According to r²SCAN+rVV10, the reaction AlMe* → Al* + Me* (further dissociation; following AlMe3 → AlMe2* + Me* and then AlMe2* → AlMe* + Me*; the grafted Al is bonded to three Co of the surface) on bare Co(0001) (0.84 nm² cell) has a Al-C distance at the transition state (a bond that the reaction breaks) of 2.33 Å and a lower bound on the transition state's imaginary frequency of 126 cm-1.